Task: estimate the PET-OMat-S (machine-learned potential) result for BaSrAsI (space group R3m).
Answer: lowest optical phonon frequency at Γ (imaginary shown as negative) 48.62 1/cm

Q: What does PET-MAD-S 1.6 (machine-learned potential) give for Ta3P5 (space group Cmcm) (+1.5% biaxial strain in the (010) plane)?
A: The lowest optical phonon frequency at Γ (imaginary shown as negative) is 41.19 1/cm.

Q: What does DFT-r2SCAN give for B3As2Sb (space group I-4m2)?
A: The lowest optical phonon frequency at Γ (imaginary shown as negative) is 139.3 1/cm, the isotropic average of the lattice thermal conductivity tensor at 300 K is 310.0 W/m-K, the in-plane (⊥ c) lattice thermal conductivity at 300 K is 379.4 W/m-K and the directionally averaged lattice thermal conductivity at 300 K without isotope scattering is 389.1 W/m-K.

Task: estimate the DFT-r2SCAN result for AlIn5P6 (space group Pmm2).
Answer: lowest optical phonon frequency at Γ (imaginary shown as negative) 51.67 1/cm, isotropic average of the lattice thermal conductivity tensor at 300 K 29.75 W/m-K and directionally averaged lattice thermal conductivity at 300 K without isotope scattering 29.87 W/m-K